Calculated properties

Task: estimate the r²SCAN result for Tb3Ni19B10 (C2/m, #12).
Answer: ħω_p 2.06 eV, √⟨v_F²⟩ 1.78 ×10⁵ m/s, resistivity–mean free path product (ρλ) 22.4 ×10⁻¹⁶ Ω m², minimum plasma frequency 1.86 eV, maximum Drude plasma frequency 2.21 eV and product of resistivity and electron mean free path along the most favourable axis 19.8 ×10⁻¹⁶ Ω m²